Task: estimate the HSE result for the Sc<sub>Ti</sub> defect in tetragonal barium titanate (P4mm) (μ<sub>i</sub> = μ<sub>i</sub>(pure element) for every species) (remark: the perfect host is probably unstable at 0 K; a hybrid suits this metal reservoir poorly; not checked against measurements).
Answer: formation energy with Fermi level in mid gap 0.21 eV, most stable charge with Fermi level in mid gap -1 e and formation energy with Fermi level at valence band top (charge -1) 1.88 eV